First-principles data

crystal, system, method, remark, result
uncovered amorphous InGaZnO4 surface, "one impact of a neutral 35 eV Ar atom, incident along the normal, on a line that passes 0.86 Å from O 2.0 Å below the top and 1.02 Å from Zn 2.0 Å below the top, slab at 0 K, at the moment of the greatest force on the projectile", r2SCAN molecular dynamics, "one trajectory, not a mean; a learned potential made the glass", "force on the projectile 52.4 eV/Å; distance from the projectile to the nearest Zn atom 1.48 Å; depth of the projectile (below the host's highest atom, negative above it) 1.09 Å; kinetic energy of the projectile 8.06 eV"
bare MgO(100), "one impact of a neutral 15 eV Ar atom, incident along the normal, aimed at a point 0.1 Å from the middle of the widest gap between the top atoms, on a line that passes 1.40 Å from O at the top and 1.45 Å from Mg at the top, slab at 0 K, at the moment of the greatest force on the projectile", r2SCAN molecular dynamics, "one trajectory, not a mean", "force on the projectile 16.9 eV/Å; distance from the projectile to the nearest Mg atom 1.92 Å; depth of the projectile (below the host's highest atom, negative above it) -1.09 Å"
low-cristobalite SiO2(101) carrying 4.9 non-geminal silanols per nm², "one impact of a neutral 50 eV Ar atom, incident along the normal, on a line that passes 0.60 Å from H 0.1 Å above the top and 1.31 Å from O 0.3 Å below the top, slab at 0 K, at the moment of the greatest force on the projectile", r2SCAN molecular dynamics, "one trajectory, not a mean", force on the projectile 25.8 eV/Å; distance from the projectile to the nearest Si atom 1.70 Å
"initially bare Si(100), with buckled dimers (p(2×2)), after adding 10.2 Cl per nm²", "one impact of a neutral 25 eV Kr atom, incident along the normal, aimed at a point 0.1 Å from the highest Si atom, on a line that passes 1.85 Å from Cl 1.0 Å above the top and 0.10 Å from Si at the top, slab at 0 K, at the moment of the greatest force on the projectile", r2SCAN molecular dynamics, "one trajectory, not a mean", "force on the projectile 25.4 eV/Å; distance from the projectile to the nearest Si atom 1.81 Å; depth of the projectile (below the host's highest atom, negative above it) -1.58 Å; kinetic energy of the projectile 5.54 eV"